Task: estimate the rev-vdW-DF2//r2SCAN+rVV10 result for the reaction O-ZrCl3* + NH3 → O-ZrCl2(NH2)* + HCl (co-reactant's ligand exchange; following O-H* + ZrCl4 → O-ZrCl3* + HCl; the grafted Zr is bonded to one O and one OH of the surface) on α-cristobalite SiO2(101) with 4.9 single silanols per nm² (1.63 nm² cell) (remark: r2SCAN+rVV10 missed its lab check on barriers).
Answer: activation barrier (from the adsorbed state) 1.75 eV, transition-state energy (relative to the separated reactants) 0.63 eV, reverse barrier (from the adsorbed products) 0.01 eV and overall barrier (largest rise from any state to a later one, desorption included) 2.02 eV

Q: What does RPBE//r2SCAN+rVV10 give for the reaction Br* + H* → HBr(g) (recombinative desorption) at the two atoms of one dimer (Si-Br and Si-H) on otherwise Cl-covered Si(001)-2×1 (2.36 nm² cell) (remark: r2SCAN+rVV10 missed its lab check on barriers; the saddle may be that of another motion)?
A: The activation barrier is 2.35 eV, the reverse barrier (from the adsorbed products) is 0.10 eV and the overall barrier (largest rise from any state to a later one, desorption included) is 2.39 eV.